At the DFT-r2SCAN level, the (120) facet of PSc$_{3}$ in Pnma, No. 62 shows a surface energy σ of 1.5 J/m².
At the r2SCAN+rVV10 level, a titanium dioxide (101) [I4$_{1}$/amd]/Zn$_{2}$PN$_{3}$ (100) stack shows a work per unit area to separate the interface into two free surfaces of 0.818 J/m², a d$_{min}$ (film–substrate) of 2.00 Å and an interface dipole Δ of 0.104 eV.
At the r2SCAN+rVV10 with HSE06 band edges level, the Cu$_{3}$Al (001)/lithium chloride (100) interface (remark: this method failed a lab check: a barrier's change between two metals on one substrate) shows an electron barrier height of 4.15 eV and a hole barrier height of 3.74 eV.
According to r2SCAN+rVV10, bilayer NiC2N2S2 has an energy per unit area required to separate the layers of 0.228 J/m², a k$_{s}$ of 12.9 GPa/nm and a van der Waals gap (nucleus to nucleus) of 2.77 Å.
At the r2SCAN+rVV10 level, a cadmium chloride (0001)/titanium trisulfide (10$\bar{1}$) stack shows a work per unit area to separate the interface into two free surfaces of 0.227 J/m², a d$_{min}$ (film–substrate) of 3.36 Å and an interface dipole Δ of -0.0716 eV.
According to r2SCAN+rVV10 with HSE06 band edges, Fm-3m Pt(111) on P63/mmc MoSe2(0001) (remark: this method failed a lab check: a barrier's change between two metals on one substrate) has an electron barrier height of 0.774 eV and a hole barrier height of 0.628 eV.
At the r2SCAN+rVV10 with HSE06 band edges level, the ruthenium dioxide (100)/hexagonal molybdenum ditelluride (0001) interface (remark: this method failed a lab check: a barrier's change between two metals on one substrate) shows an electron barrier height of 0.982 eV and a hole barrier height of 0.227 eV.
According to r2SCAN with HSE06 band edges, the interface between Zr$_{3}$Si$_{2}$ and silicon (001) has an electron barrier height of 0.184 eV and a hole barrier height of 0.935 eV.
At the r2SCAN+rVV10 with HSE06 band edges level, the barium metasilicate (001)/cubic zinc sulfide (110) heterojunction shows a valence-band offset (BaSiO$_{3}$ minus ZnS) of -1.94 eV and a conduction-band offset (BaSiO$_{3}$ minus ZnS) of 1.11 eV.
According to r2SCAN+rVV10, a platinum (111)/gallium antimonide (111)A stack, coincidence cell 3 (remark: this method failed a lab check: work of separation) has a work per unit area to separate the interface into two free surfaces of 2.81 J/m².
At the r2SCAN+rVV10 level, P4/mmm CoPt(001) on Fm-3m SrO(100) (remark: this method failed a lab check: work of separation) shows a work per unit area to separate the interface into two free surfaces of 1.09 J/m².
According to r2SCAN+rVV10, a tungsten diselenide (0001)/CdZnTe$_{2}$ (100) [zincblende (110)] stack has a work per unit area to separate the interface into two free surfaces of 0.218 J/m², a d$_{min}$ (film–substrate) of 3.50 Å and an interface dipole Δ of -0.0339 eV.
According to r2SCAN+rVV10 with HSE06 band edges, the hexagonal silicon nitride (10$\bar{1}$0)/bismuth telluride (0001) heterojunction, coincidence cell 2 has a valence-band offset (Si$_{3}$N$_{4}$ minus Bi$_{2}$Te$_{3}$) of -1.16 eV and a conduction-band offset (Si$_{3}$N$_{4}$ minus Bi$_{2}$Te$_{3}$) of 4.37 eV.
At the DFT-r2SCAN level, NSnTi$_{3}$ in Pm$\bar{3}$m, No. 221 shows a volume per atom of 15 Å^3/atom.
According to r2SCAN+rVV10, a magnesium diboride (10$\bar{1}$0)/β-W (111) stack has a work per unit area to separate the interface into two free surfaces of 6.44 J/m², a d$_{min}$ (film–substrate) of 2.06 Å and a contact potential V$_{c}$ of 0.422 eV.
At the r2SCAN+rVV10 level, a magnesium silicon nitride (100)/hexagonal gallium nitride (10$\bar{1}$0) stack shows a work per unit area to separate the interface into two free surfaces of 3.99 J/m², a d$_{min}$ (film–substrate) of 1.79 Å and an interface dipole Δ of -0.819 eV.
At the r2SCAN+rVV10 level, Cmcm ScGe(001) on Pnma NiGe(101) shows a work per unit area to separate the interface into two free surfaces of 2.36 J/m², a d$_{min}$ (film–substrate) of 2.29 Å and a contact potential V$_{c}$ of -1.04 eV.
At the DFT-r2SCAN level, diamond-cubic Ge in Fd-3m shows a mass per unit volume of 5.28 g cm⁻³, a decomposition energy ΔE$_{d}$ (compound minus competing phases) of 1 meV/atom and a cohesion energy of 3.88 eV atom⁻¹. When it is measured, the density is 5.32 g/cm³ (fcc, 293 K) and the cohesive energy is 372 kJ/mol (diamond structure).
At the r2SCAN+rVV10 level, As$_{3}$CuSn$_{2}$ in Cc, No. 9 shows a mass per unit volume of 5.77 g cm⁻³, a decomposition energy ΔE$_{d}$ (compound minus competing phases) of -27 meV/atom, a cohesion energy of 3.47 eV atom⁻¹ and a total DOS at the Fermi energy of 0.01 per eV per atom.
According to r2SCAN+rVV10, P63mc AlN(11-20) on R-3c TeO3(01-12), fit 2 has a work per unit area to separate the interface into two free surfaces of 2.48 J/m², a d$_{min}$ (film–substrate) of 1.87 Å and an interface dipole Δ of -2.95 eV.
According to r2SCAN+rVV10, a scandium oxysulfide (0001)/4H silicon carbide (0001)A stack has a work per unit area to separate the interface into two free surfaces of 3.94 J/m², a d$_{min}$ (film–substrate) of 1.71 Å and an interface dipole Δ of 0.0354 eV.
According to r2SCAN+rVV10, a magnesium (0001)/iron platinum (101) stack has a work per unit area to separate the interface into two free surfaces of 2.70 J/m², a d$_{min}$ (film–substrate) of 2.54 Å and a contact potential V$_{c}$ of -0.955 eV.
According to HSE06+SOC, the junction between In$_{0.4375}$Ga$_{0.5625}$As$_{0.5}$Sb$_{0.5}$ and In$_{0.25}$Al$_{0.75}$As$_{0.1875}$Sb$_{0.8125}$, strained to InAs (001) has a conduction-band offset (In$_{0.25}$Al$_{0.75}$As$_{0.1875}$Sb$_{0.8125}$ minus In$_{0.4375}$Ga$_{0.5625}$As$_{0.5}$Sb$_{0.5}$) of 0.945 eV, a valence-band offset (In$_{0.4375}$Ga$_{0.5625}$As$_{0.5}$Sb$_{0.5}$ minus In$_{0.25}$Al$_{0.75}$As$_{0.1875}$Sb$_{0.8125}$) of 0.101 eV, a calculated energy gap of In$_{0.4375}$Ga$_{0.5625}$As$_{0.5}$Sb$_{0.5}$ of 0.334 eV and a calculated energy gap of In$_{0.25}$Al$_{0.75}$As$_{0.1875}$Sb$_{0.8125}$ of 1.38 eV.
According to r2SCAN+rVV10, a cubic zinc sulfide (111)A/La$_{2}$GeI$_{2}$ (0001) stack, coincidence cell 2 has a d$_{min}$ (film–substrate) of 2.65 Å.
At the r2SCAN+rVV10 level, a Ca$_{4}$P$_{2}$O (101)/indium monoselenide (0001) [P6$_{3}$/mmc] stack shows a work per unit area to separate the interface into two free surfaces of 0.530 J/m², a d$_{min}$ (film–substrate) of 2.30 Å and an interface dipole Δ of -1.48 eV.
At the r2SCAN+rVV10 level, Fm-3m NaF(100) on Fm-3m Na2S(111) shows a work per unit area to separate the interface into two free surfaces of 0.283 J/m², a d$_{min}$ (film–substrate) of 2.35 Å and an interface dipole Δ of 0.142 eV.
According to a dielectric-dependent hybrid+SOC, the junction between lead titanate and lanthanum gallate, strained to PbTiO$_{3}$ (001) (remark: this method failed a lab check: barrier for electrons) has a conduction-band offset (LaGaO$_{3}$ minus PbTiO$_{3}$) of 2.02 eV.
According to vdW-DF-cx, Mg2ZrN2 in P-3m1 has a calculated energy gap of 0.0 eV.
According to DFT-r2SCAN, Li$_{2}$Mg$_{5}$S$_{6}$ in P4$_{2}$/nmc, No. 137 has a volume per atom of 21 Å^3/atom.
At the r2SCAN+rVV10 with HSE06 band edges level, the tetragonal hafnium oxide (101)/LaOS (110) heterojunction shows a valence-band offset (HfO$_{2}$ minus LaOS) of -3.83 eV and a conduction-band offset (HfO$_{2}$ minus LaOS) of -0.0384 eV.
At the r2SCAN+rVV10 with HSE06 band edges level, the titanium nitride (100)/sodium hydride (100) interface (remark: this method failed a lab check: a barrier's change between two metals on one substrate) shows an electron barrier height of 1.28 eV and a hole barrier height of 3.62 eV.
At the r2SCAN+rVV10 with HSE06 band edges level, the silver (111)/yttrium oxyfluoride (0001) interface (remark: this method failed a lab check: a barrier's change between two metals on one substrate) shows an electron barrier height of 3.08 eV and a hole barrier height of 3.58 eV.